DFT-PBEsol run on the Al vacancy on Al/Ru-terminated Os2Al3-type Ru2Al3(103), ideal cut, lowest-energy termination (remark: the same calculation in r2SCAN missed its lab check on pure metals' adatoms; a lower path may exist; uses lower magnetic states in which it wasn't relaxed) finished: migration barrier (across [010]) = 1.85 eV, activation energy of diffusion, formation plus migration (across [010], stoichiometric crystal at 300 °C) = 2.74 eV
ωB97M-V//ωB97X-D3(BJ) run on the gas-phase dissociative ionization e⁻ + SiHF2Br → SiHFBr⁺ + F + 2 e⁻ (remark: not checked against measurements) finished: thermochemical threshold energy at 0 K = 14.59 eV
B2GP-PLYP-D3(BJ)//ωB97X-D3(BJ) run on unimolecular decomposition of SiHI(g) to SiI(g) and H(g) (remark: not checked against measurements) finished: bond dissociation energy at 0 K = 2.95 eV
ωB97M(2)//PBE0-D3(BJ) run on the gas-phase reaction BH2OC(CF3)(CHC(CF3)(O)) → BHOC(CF3)(CHC(CF3)(O)) + H (remark: not checked against measurements) finished: reaction enthalpy at 298 K = 192.2 kJ/mol
r2SCAN+rVV10 run on WCl6 on clean C54-TiSi2(001), molecular adsorption, coverage 0.64 nm⁻² (remark: not checked against measurements; the thin slab distorts; the surface is metastable, as it has a lower form; at best metastable, as a reacted form is lower in r2SCAN+rVV10) finished: adsorption energy (negative if bound) = -4.36 eV
RPBE//rev-vdW-DF2 run on surface reaction of acac ligands with adsorbed N2H4 to adsorbed Hacac and NH2NH on Ni(111), Hacac: acetylacetone (enol), acac: acetylacetonate finished: activation barrier from the separately adsorbed reactants = 0.55 eV
DD-PBE0 on HSE06 geometries run on monoclinic HfO2 in P21/c, interstitial Li, charge 0, spin 1/2, about C1 symmetry, nucleus: Hf with 7 O at 2.07 to 2.25 Å, 3.22 Å from the atom with the most spin (remark: hardly checked against measurements for such a metal; this charge is never the stable one; the orbital term is left out, and may be large; the isotropic part lacks core polarization) finished: isotropic ¹⁷⁷Hf hyperfine coupling a = -16.9 MHz, axial ¹⁷⁷Hf hyperfine coupling b (A∥ = a + 2b) = 5.75 MHz
r2SCAN with a full core hole run on InGaZnO4 (amorphous, low density, 4.75 g/cm³), mean spectrum of 8 random O atoms, non-defective cell, melt-quench realization 1, spectrum broadened by 1 eV, photon energies calibrated using the experimental ZnO peak (remark: such values missed their lab check; a learned potential made the glass) finished: onset of the O K-edge absorption (where the cross-section reaches 0.25 Mb) = 531.65 eV, centroid of the O K-edge absorption (over 528 to 548 eV) = 538.51 eV, peak energy of the O K-edge absorption (the only peak) = 534.7 eV
harmonic transition-state theory on r2SCAN+rVV10//rev-vdW-DF2 run on dissociation of adsorbed SiH2SiH2 into 2 adsorbed SiH2 on the Si-terminated Mo3Si(110) surface (remark: the same calculation in rev-vdW-DF2 missed its lab check on barriers; a lower path, on which other bonds change too, may exist) finished: log10 of the forward rate constant in s⁻¹ (200 °C) = 3.2, log10 of the forward rate constant in s⁻¹ (300 °C) = 4.8, log10 of the forward rate constant in s⁻¹ (400 °C) = 5.9, log10 of the backward rate constant in s⁻¹ (300 °C, per site at unit coverages) = 4.6
r2SCAN+rVV10 in VASP run on Hf(NMe2)4 adsorbed on chlorinated rutile TiO2(110), with 2.6 terminal Cl and 2.6 bridging Cl per nm², coverage 0.87 per nm², intact (remark: not checked against measurements; partly dissociated, with a bond stretched by over 18%; the gap nearly closes, so it's sensitive to the cell and method; depends on the slab's thickness; at best metastable, as a reacted form is lower in r2SCAN+rVV10) finished: adsorption energy (negative if bound) = -1.50 eV
harmonic transition-state theory on RPBE//rev-vdW-DF2 run on surface decomposition of AlH3I* to AlH3* + I* on the Al termination of Al3Ti(110) finished: log10 of the forward rate constant in s⁻¹ (200 °C) = 9.8, log10 of the forward rate constant in s⁻¹ (300 °C) = 10.3, log10 of the forward rate constant in s⁻¹ (400 °C) = 10.6, log10 of the backward rate constant in s⁻¹ (300 °C, per site at unit coverages) = 9.5
PBEsol + Boltzmann transport with a constant mean free path run on Zr-In compound ZrIn3 in #139, at the r2SCAN equilibrium geometry (remark: not checked against measurements) finished: transverse orbital magnetoresistance Δρ/ρ (averaged over three axes, with field times mean free path at 100 T nm) = 1.9 %, transverse orbital magnetoresistance Δρ/ρ (averaged over three axes, with field times mean free path at 1000 T nm) = 51 %, longitudinal orbital magnetoresistance Δρ/ρ (averaged over three axes, with field times mean free path at 100 T nm) = 1.1 %, longitudinal orbital magnetoresistance Δρ/ρ (averaged over three axes, with field times mean free path at 1000 T nm) = 26 %
LAK on r2SCAN geometries run on amorphous In-Ga-Zn oxide (In:Ga:Zn = 5:1:6), O atom (bonded to 1 Ga and 2 Zn; 3.42 Å from the defect) at an O vacancy (charge +2; the missing O was bonded to 3 In and 1 Zn; nearest metals In at 2.4 Å, In at 2.5 Å, Zn at 2.7 Å, In at 2.9 Å and Zn at 3.1 Å) (remark: such values missed their lab check; a learned potential made the glass) finished: quadrupole coupling C_Q of ¹⁷O = 3.44 MHz
r2SCAN+rVV10 on r2SCAN geometries run on extra cobalt atom in organosilicate glass (SiCOH) in which every Si bears one methyl group, 0 charge state, average over supercells (remark: not checked against measurements; the glass is a bond-switching model; charge or spin leaves the guest in some cells; an electronic state is unsure; a lower path may be missing; a saddle is unconfirmed) finished: barrier to migrate 10 Å from its lowest site = 1.99 eV
DFT-PBEsol run on O diffusion along the fcc Rh Σ3[1-10](112) STGB (remark: the same calculation in r2SCAN missed its lab check) finished: segregation energy from its most stable site in bulk Rh (negative if bound) = -1.14 eV
RPBE//r2SCAN+rVV10 run on Si(100)-(2×1) slab fully Cl-capped at the dimers, one Cl per dimer atom, etch step (*Si)SiCl3 + HCl(g) → *SiH + SiCl4(g) (HCl breaking the last Si-Si back bond; once the site has reacted with 2 HCl), A = 1.18 nm² per surface cell (remark: r2SCAN+rVV10 missed its lab check on barriers; a higher saddle may lie on the way; a lower path may exist; includes the strain of a crowded layer; other bonds change too) finished: activation barrier (from the adsorbed state) = 2.17 eV, transition-state energy (relative to the separated reactants) = 2.25 eV, reverse barrier (from the adsorbed products) = 4.79 eV, overall barrier (largest rise from any state to a later one, desorption included) = 2.25 eV
HSE06 on r2SCAN+rVV10 geometries run on GaN with 33.3% cation-site In doping in the layered-hexagonal (h-BN-type) phase, layers held planar, fully relaxed Ga32In16N48 supercell, one special quasi-random structure (remark: not checked against measurements) finished: highest filled level relative to the wurtzite phase's (aligned at the anions) = 0.17 eV, lowest empty level relative to the wurtzite phase's (aligned at the anions) = -0.01 eV
optB88-vdW//rev-vdW-DF2 run on surface reaction CH3F* → CH3* + F* on the Al-terminated γ-TiAl(110) surface (remark: not checked against measurements) finished: reaction energy (each species adsorbed separately) = -1.81 eV
r2SCAN+rVV10 run on polar orthorhombic (Pca21) HfO2 with Gd on 6.25% of the cation sites and compensating vacancies on 1.56% of the O sites, (111) film at +3% biaxial strain, one quasi-random Hf30Gd2O63 cell finished: volume per cation site = 34.69 Å³, mean polar displacement of the anions from their fluorite sites = 0.225 Å, mean in-plane stress (positive if tensile) = 8.4 GPa
optB88-vdW//rev-vdW-DF2 run on reaction Ti(CH3CH(CH3)O)4(NH3)* → Ti(CH3CH(CH3)O)4* + NH3* on N/Ti-terminated TiN(100) (remark: the same calculation in rev-vdW-DF2 missed its lab check; no saddle was found on the path) finished: energy of the proposed path's top above the adsorbed reactant = 0.39 eV
scalar-relativistic MP2 run on isolated system of one neutral beryllium atom and one neutral krypton atom, lowest state found, E(AB) − E(A) − E(B) (remark: not checked against measurements) finished: interaction energy (0.8 Å apart) = 89.48 eV, interaction energy (0.9 Å apart) = 60.89 eV, interaction energy (1 Å apart) = 41.42 eV, interaction energy (1.1 Å apart) = 28.08 eV, interaction energy (1.2 Å apart) = 19.04 eV, interaction energy (1.3 Å apart) = 13.00 eV
DFT-r2SCAN run on wurtzite Ga0.75Sc0.25N with Al on 16.7% of the cation sites, stress-free, one quasi-random Ga28Sc12Al8N48 cell, lowest unconstrained path found for polarization reversal in 48 formula units (remark: not checked against measurements) finished: switching barrier = 85.5 meV per formula unit
r2SCAN+rVV10 run on a-SiO2 slab with 4.1 surface OH per nm², reaction O-[C4H12NSi]* + AlMe2(OiPr) → O-AlMe(OiPr)* + [C4H12NSi]Me (AlMe2(OiPr) = isopropoxodimethylaluminium) at a full inhibitor layer of bis(dimethylamino)dimethylsilane (bound by SiMe2(NMe2)2 + H* → SiC4H12N* + C2H7N; 2.1 per nm²), slab cell with a surface area of 1.45 nm² (remark: one patch of a glass that a learned potential made; the slab has a lower form) finished: reacting Si-C distance at the transition state = 2.00 Å, reacting Al-O distance at the transition state = 2.40 Å, reacting Si-O distance at the transition state = 1.86 Å, reacting Al-C distance at the transition state = 2.28 Å
ωB97X-D3(BJ) run on gaseous Sn(OMe)4⁺, doublet, cation of: tetramethoxotin finished: zero-point energy = 4.478 eV
RPBE + transition-state theory with a kT/h prefactor run on O3≡Ge• dangling bond near the GeO2/Ge(001) interface, 3.7 Å into the amorphous GeO2 from interface 2, total charge 0, reaction: Ge• + H2 → Ge-H + H (remark: one path at one site in one model; not checked against measurements) finished: log10 of the zero-point-corrected forward rate per second (at 125 °C) = -5.6, log10 of the zero-point-corrected forward rate per second (at 400 °C) = 2.2, log10 of the zero-point-corrected reverse rate per second (at 125 °C) = 10.8, log10 of the zero-point-corrected reverse rate per second (at 400 °C) = 11.9
transition-state theory on PBE0-D3(BJ) run on gas-phase reaction SiMe3(NEt2) + HF → SiMe3F + HNEt2 (remark: not checked against measurements; the barrier from the reactants' complex may be much higher) finished: log10 of the rate per molecule in s⁻¹ under 100 Pa of the co-reactant (200 °C) = 0.2, log10 of the rate per molecule in s⁻¹ under 100 Pa of the co-reactant (300 °C) = 0.5, log10 of the rate per molecule in s⁻¹ under 100 Pa of the co-reactant (400 °C) = 0.7
harmonic transition-state theory on rev-vdW-DF2 run on reaction Mo((CH3)3CN)* → Mo* + (CH3)3CN* on Mo(110) precovered with 10.7 O per nm², lateral cell area: 1.12 nm² (remark: this method missed its lab check on clean surfaces' barriers; the layer rearranges into a higher form than its reference, and a lower one may exist; the layer has a lower arrangement that the search missed; no saddle, and the path may rise further) finished: log10 of the forward rate constant in s⁻¹ (200 °C) = 8.9, log10 of the forward rate constant in s⁻¹ (300 °C) = 9.4, log10 of the forward rate constant in s⁻¹ (400 °C) = 9.8
DFT-r2SCAN run on amorphous 1:1:2 indium-gallium-zinc oxide, O atom (bonded to 1 Ga and 2 Zn; 3.24 Å from the defect) at an O vacancy holding one H (charge +1; as H on metal; the missing O was bonded to 2 In and 2 Zn; nearest metals Zn at 1.9 Å, In at 2.1 Å, In at 2.5 Å, Zn at 3.0 Å and Ga at 3.4 Å) (remark: not checked against measurements; a learned potential made the glass; without the cell's charged background, about 0.2 eV higher per unit of positive charge; with the core hole its sign may differ) finished: initial-state O 1s binding-energy shift (relative to its element's mean in the defect-free film) = 0.27 eV, initial-state O 1s binding-energy shift (relative to the same atom without the defect) = 0.29 eV
DFT-r2SCAN run on ordered Hf0.5Zr0.5O2 in #7, W_Hf-O_i pair, polar orthorhombic polymorph, (001) planes occupied alternately by hafnium and zirconium, defect of net charge +2 at the oxygen position 2.04 to 2.16 Å from 2 Zr and 2.13 Å from 1 Hf finished: Bader charge of O (one atom 0.9 Å from the defect's centre) = -0.65 e, Bader charge of O (one atom 1.5 Å from the defect's centre) = -0.68 e, Bader charge of O (one atom 1.8 Å from the defect's centre) = -1.29 e, Bader charge of O (one atom 1.9 Å from the defect's centre) = -1.23 e, Bader charge of O (one atom 2.5 Å from the defect's centre, the lower in value of 2 sorts there) = -1.24 e, Bader charge of O (one atom 2.5 Å from the defect's centre, the higher in value of 2 sorts there) = -1.13 e
r2SCAN-D4//PBE0-D3(BJ) run on the gas-phase reaction Co(MeCp)2 → Co(MeCp) + MeCp (remark: not checked against measurements; a ground state's spin is unsure) finished: bond dissociation enthalpy at 298 K = 388.9 kJ/mol
PBEsol + Boltzmann transport with a constant mean free path run on zirconium nickel hydride ZrNiH3 in #63, r2SCAN-relaxed structure, a < c < b (remark: not checked against measurements) finished: transverse orbital magnetoresistance Δρ/ρ (averaged over three axes, with field times mean free path at 100 T nm) = 0.59 %, transverse orbital magnetoresistance Δρ/ρ (averaged over three axes, with field times mean free path at 1000 T nm) = 21 %, longitudinal orbital magnetoresistance Δρ/ρ (averaged over three axes, with field times mean free path at 100 T nm) = 0.15 %, longitudinal orbital magnetoresistance Δρ/ρ (averaged over three axes, with field times mean free path at 1000 T nm) = 5.7 %
DFT-PBEsol run on cobalt metal in #194, cleavage along a (0001) plane doped with Cd at Co sites, Γ_Cd = 4.78 nm⁻² (1 per 4 primitive 2D cells), cell charge q = 0, cleaved between atomic planes spaced by 1.98 Å finished: traction (at a rigid opening of 0.25 Å) = 24.6 GPa, traction (at a rigid opening of 0.45 Å) = 30.4 GPa, traction (at a rigid opening of 0.53 Å) = 30.8 GPa, traction (at a rigid opening of 0.65 Å) = 30.0 GPa, traction (at a rigid opening of 0.9 Å) = 25.5 GPa, traction (at a rigid opening of 1.4 Å) = 15.0 GPa